DFT results

Ba3Mg7Ge4 [C2/m] | r2SCAN | average Bader charge of Ba 1.11 e | average Bader charge of Mg 1.06 e | average Bader charge of Ge -2.68 e
IrRh₂Zn [Cm] | r2SCAN | average Bader charge of Rh -0.11 e | average Bader charge of Ir -0.31 e | average Bader charge of Zn 0.53 e
C₁₃H₁₃N₃O₂S [P1̄] | r²SCAN+rVV10 | average Bader charge of C 0.39 e | average Bader charge of H 0.07 e | average Bader charge of O -1.20 e | average Bader charge of N -1.28 e | average Bader charge of S 0.16 e
YZr₅ [P6̄2m] | r2SCAN | average Bader charge of Y 1.11 e | average Bader charge of Zr -0.21 e
CsF₄Ti [P4/nmm] | r²SCAN+U | average Bader charge of Cs 0.94 e | average Bader charge of Ti 2.21 e | average Bader charge of F -0.79 e
BiCm3Ru4O14 [C2] | r2SCAN | average Bader charge of Bi 1.99 e | mean net atomic charge of curium from Bader analysis 2.15 e | average Bader charge of Ru 1.88 e | average Bader charge of O -1.14 e
IrPtGe2 [Pmc21] | r2SCAN | average Bader charge of Ir -0.63 e | average Bader charge of Pt -0.64 e | average Bader charge of Ge 0.63 e
AcInSn2Br8 [P-1] | r²SCAN+rVV10 | average Bader charge of In 0.76 e | average Bader charge of Ac 2.17 e | average Bader charge of Sn 1.21 e | average Bader charge of Br -0.67 e
AlGaPd₂Sr [P4/nmm] | r2SCAN | average Bader charge of Sr 1.40 e | average Bader charge of Pd -1.48 e | average Bader charge of Ga 0.17 e | average Bader charge of Al 1.38 e
Al₂AuSc [P4/mmm] | r2SCAN | average Bader charge of Sc 1.44 e | average Bader charge of Au -2.09 e | average Bader charge of Al 0.32 e
Si₂WZr₂ [P4/mbm] | r2SCAN | average Bader charge of Zr 1.47 e | average Bader charge of W -0.39 e | average Bader charge of Si -1.28 e
Ba₅Rh₂ [C2/c] | r2SCAN | average Bader charge of Ba 0.78 e | average Bader charge of Rh -1.94 e